* ZrAlC₂(110) surface (P4/mmm), 11.4 Å thick film: PBEsol near-Fermi-level density of states (DOS, window half-width ≈ 0.2 eV) 0.616 states/eV per atom
* Zr₃Ge₃N₈ (R3̄m): PBEsol cell parameter a 6.084 Å, c 15.47 Å
* HfC, (110)-oriented film, about 14 Å thick, with zirconium in place of the outermost hafnium: PBE work function Φ 3.39 eV
* Cd₃S₂Se (P3m1), Ga_{Cd} defect (site 5 of 6), 1/18 substitution: PBE cell parameter a 4.243 Å, c 20.81 Å, change in average atomic volume -0.153 %
* TaMoS₂Se₂ (P6̄m2): PBE+D3(BJ) cell parameter a 3.290 Å, c 12.31 Å
* ZrTa₄C₅ (C2/m): PBEsol Debye temperature derived from elastic moduli 613.1 K
* Ag₃Al₅ (Amm2), neutral Al_{Ag} defect (next to 4 Ag and 8 Al), 32-atom supercell, Al-rich conditions: MACE-MPA-0 (machine-learned potential) defect formation energy 0.13 eV
* ordered Hf₀.₅Ti₀.₅Si₂ (P2/c), neutral Va_{Ti} defect, 24-atom supercell: PBE near-Fermi-level density of states (DOS, window half-width ≈ 0.4 eV) 0.431 states/eV per atom
* TaC, (001)-oriented film, about 13 Å thick, with molybdenum in place of the outermost tantalum: PBEsol near-Fermi-level density of states (DOS, window half-width ≈ 0.2 eV) 0.430 states/eV per atom
* SrSnO₃ (Imma): optB86b-vdW computed electronic band gap 1.96 eV; vs measured: SrSnO3 (Pnma): band gap = 4.0 eV (approximate value)
* InGaNSb(112̄0) surface (R3m), 5.8 Å thick film: PBEsol E_surf 0.50 J/m²
* O1-CoO₂, ultrathin sheet, N = 3 layers: rev-vdW-DF2 magnetic moment 0.26 μB per atom
* chalcopyrite CdGeAs₂: LDA heat of formation -0.06 eV/atom; vs measured: formation enthalpy = -0.168 eV/atom
* Sr, (101̄0)-oriented film, roughly 11 angstroms thick: PBEsol cell parameter a 4.175 Å, length of lattice vector b 6.923 Å, nearest-neighbor distance averaged over all atoms 4.125 Å, thickness d from the bottommost to the topmost atom 8.401 Å
* LuTaO4 (P2/c), Ir substituting for Ta, 1 in 4: r2SCAN (remark: doubtful: it includes the strain energy of another functional's geometry) ΔE_sub 9.37 eV
* ordered Ge₀.₅Si₀.₅C(112̄0) surface (R3m), 7.9 Å thick film: SCAN work function Φ 4.81 eV